Q: What does PBEsol give for Sc3Zr3CoSb2 in P-62m?
A: The shear modulus G is 43 GPa and the Young modulus is 113 GPa.